MgSnN2 (space group I-42d)
functional: PET-MAD-S 1.6 (machine-learned potential)
G_VRH: 67.19 GPa
modulus of elasticity (Hill average): 172.1 GPa
elastic tensor component C11: 175.7 GPa
elastic tensor component C12: 101.8 GPa
elastic tensor component C13: 109.9 GPa
elastic tensor component C33: 183.8 GPa